- ThInNaBr6 (P-31c, trigonal): r2SCAN + spin-orbit coupling VB spin splitting 0.00 meV, valence-band spin-splitting strength α_v 0.00 eV Å, spin splitting of the conduction band 0.00 meV, CB spin-splitting coefficient α 0.00 eV Å
- HfZrIr2Sb2 (Pm): r2SCAN + spin-orbit coupling VB spin splitting 8 meV, spin splitting of the conduction band 0.00 meV
- W3Sr5O14 (Cc, monoclinic): r2SCAN + spin-orbit coupling VB spin splitting 0.00 meV, spin splitting of the conduction band 22 meV, CB spin-splitting coefficient α 0.23 eV Å
- Pb2TlKCl6 (R3, rhombohedral): r2SCAN + spin-orbit coupling VB spin splitting 22 meV, valence-band spin-splitting strength α_v 0.33 eV Å, spin splitting of the conduction band 320 meV, CB spin-splitting coefficient α 1.5 eV Å
- PdTeI2 (P-1): r2SCAN + spin-orbit coupling VB spin splitting 0.00 meV, valence-band spin-splitting strength α_v 0.00 eV Å, spin splitting of the conduction band 0.00 meV, CB spin-splitting coefficient α 0.00 eV Å
- In3BiS4 (Cc, monoclinic): r2SCAN + spin-orbit coupling VB spin splitting 100 meV, valence-band spin-splitting strength α_v 0.70 eV Å, spin splitting of the conduction band 26 meV, CB spin-splitting coefficient α 0.75 eV Å
- BeAs2 (C2/c, monoclinic): r2SCAN + spin-orbit coupling VB spin splitting 0.00 meV, valence-band spin-splitting strength α_v 0.00 eV Å, spin splitting of the conduction band 0.00 meV, CB spin-splitting coefficient α 0.00 eV Å
- LaC2AtO6 (C2/c, monoclinic): r2SCAN + spin-orbit coupling VB spin splitting 0.00 meV, valence-band spin-splitting strength α_v 0.00 eV Å, spin splitting of the conduction band 0.00 meV, CB spin-splitting coefficient α 0.00 eV Å
- C12H8Cl4N2 (C2/c, monoclinic): r2SCAN + spin-orbit coupling VB spin splitting 0.00 meV, valence-band spin-splitting strength α_v 0.00 eV Å, spin splitting of the conduction band 0.00 meV, CB spin-splitting coefficient α 0.00 eV Å
- RbBCl3 (Pnnm): r2SCAN + spin-orbit coupling VB spin splitting 0.00 meV, valence-band spin-splitting strength α_v 0.00 eV Å, spin splitting of the conduction band 0.00 meV, CB spin-splitting coefficient α 0.00 eV Å
- AuRb3Br6 (Immm, orthorhombic): r2SCAN + spin-orbit coupling VB spin splitting 0.00 meV, valence-band spin-splitting strength α_v 0.00 eV Å, spin splitting of the conduction band 0.00 meV, CB spin-splitting coefficient α 0.00 eV Å
- CsBrF4 (Immm): r2SCAN + spin-orbit coupling VB spin splitting 0.00 meV, valence-band spin-splitting strength α_v 0.00 eV Å, spin splitting of the conduction band 0.00 meV, CB spin-splitting coefficient α 0.00 eV Å
- YPS4 (I4_1/acd, tetragonal): r2SCAN + spin-orbit coupling VB spin splitting 0.00 meV, valence-band spin-splitting strength α_v 0.00 eV Å, spin splitting of the conduction band 0.00 meV, CB spin-splitting coefficient α 0.00 eV Å
- Ge2SiSe4 (P2_1/c, monoclinic): r2SCAN + spin-orbit coupling VB spin splitting 0.00 meV, valence-band spin-splitting strength α_v 0.00 eV Å, spin splitting of the conduction band 0.00 meV, CB spin-splitting coefficient α 0.00 eV Å
- MgPd3O6 (Cmmm): r2SCAN + spin-orbit coupling VB spin splitting 0.00 meV, valence-band spin-splitting strength α_v 0.00 eV Å, spin splitting of the conduction band 0.00 meV, CB spin-splitting coefficient α 0.00 eV Å
- β-BeO2H2: r2SCAN + spin-orbit coupling VB spin splitting 0.00 meV, spin splitting of the conduction band 0.00 meV
- C13H17BCl2N2 (Cc, monoclinic): r2SCAN + spin-orbit coupling VB spin splitting 0.00 meV, spin splitting of the conduction band 1 meV
- HgNa2F4 (I4_1/amd, tetragonal): r2SCAN + spin-orbit coupling VB spin splitting 0.00 meV, valence-band spin-splitting strength α_v 0.00 eV Å, spin splitting of the conduction band 0.00 meV, CB spin-splitting coefficient α 0.00 eV Å
- ZnCuBr3 (C2/m, monoclinic): r2SCAN + spin-orbit coupling VB spin splitting 0.00 meV, valence-band spin-splitting strength α_v 0.00 eV Å, spin splitting of the conduction band 0.00 meV, CB spin-splitting coefficient α 0.00 eV Å
- AuYSrSe3 (P2_1/m, monoclinic): r2SCAN + spin-orbit coupling VB spin splitting 0.00 meV, valence-band spin-splitting strength α_v 0.00 eV Å, spin splitting of the conduction band 0.00 meV, CB spin-splitting coefficient α 0.00 eV Å
- Zn2PtBr8 (C2/m): r2SCAN + spin-orbit coupling VB spin splitting 0.00 meV, valence-band spin-splitting strength α_v 0.00 eV Å, spin splitting of the conduction band 0.00 meV, CB spin-splitting coefficient α 0.00 eV Å
- BiSr2H (P4/nmm, tetragonal): r2SCAN + spin-orbit coupling VB spin splitting 0.00 meV, valence-band spin-splitting strength α_v 0.00 eV Å, spin splitting of the conduction band 0.00 meV, CB spin-splitting coefficient α 0.00 eV Å
- Rh2NiK2Se6 (C2/m, monoclinic): r2SCAN + spin-orbit coupling VB spin splitting 0.00 meV, valence-band spin-splitting strength α_v 0.00 eV Å, spin splitting of the conduction band 0.00 meV, CB spin-splitting coefficient α 0.00 eV Å
- Rb2AgBi (Cmcm): r2SCAN + spin-orbit coupling VB spin splitting 0.00 meV, valence-band spin-splitting strength α_v 0.00 eV Å, spin splitting of the conduction band 0.00 meV, CB spin-splitting coefficient α 0.00 eV Å
- NaMg3H2P3O12 (C2/c, monoclinic): r2SCAN + spin-orbit coupling VB spin splitting 0.00 meV, valence-band spin-splitting strength α_v 0.00 eV Å, spin splitting of the conduction band 0.00 meV, CB spin-splitting coefficient α 0.00 eV Å
- V2O5 (Cc, monoclinic): r2SCAN + spin-orbit coupling VB spin splitting 0.00 meV, spin splitting of the conduction band 0.00 meV
- InAg3F6 (R-3c, rhombohedral): r2SCAN + spin-orbit coupling VB spin splitting 0.00 meV, valence-band spin-splitting strength α_v 0.00 eV Å, spin splitting of the conduction band 0.00 meV, CB spin-splitting coefficient α 0.00 eV Å
- C12H9AgN4O3 (P-1, triclinic): r2SCAN + spin-orbit coupling VB spin splitting 0.00 meV, valence-band spin-splitting strength α_v 0.00 eV Å, spin splitting of the conduction band 0.00 meV, CB spin-splitting coefficient α 0.00 eV Å
- LiNa3Br4 (Cmmm, orthorhombic): r2SCAN + spin-orbit coupling VB spin splitting 0.00 meV, valence-band spin-splitting strength α_v 0.00 eV Å, spin splitting of the conduction band 0.00 meV, CB spin-splitting coefficient α 0.00 eV Å
- C12H9ClFNO3 (P-1): r2SCAN + spin-orbit coupling VB spin splitting 0.00 meV, valence-band spin-splitting strength α_v 0.00 eV Å, spin splitting of the conduction band 0.00 meV, CB spin-splitting coefficient α 0.00 eV Å
- C5H9NO5Rh (P-1): r2SCAN + spin-orbit coupling VB spin splitting 0.00 meV, valence-band spin-splitting strength α_v 0.00 eV Å, spin splitting of the conduction band 0.00 meV, CB spin-splitting coefficient α 0.00 eV Å
- RbLu(SeO4)2 (P-3): r2SCAN + spin-orbit coupling VB spin splitting 0.00 meV, valence-band spin-splitting strength α_v 0.00 eV Å, spin splitting of the conduction band 0.00 meV, CB spin-splitting coefficient α 0.00 eV Å